Computed values

Within MACE-MPA-0 (machine-learned potential), TiFeIrGa (F-43m) is found to have a volume of 13.6 Å³ per atom.
ordered Cd₀.₂₅Zn₀.₇₅Te (No. 25) was studied in GGA-PBEsol, where its volume equals 29.4 Å³ per atom.
Ba2Ca2Au4BiSb3 (Cm) was studied in GGA-PBEsol, where its volume equals 27.2 Å³ per atom.
ordered In₀.₅Ga₁.₅B₂As₃Sb (No. 1) was studied in GGA-PBEsol, where its volume equals 19.5 Å³ per atom.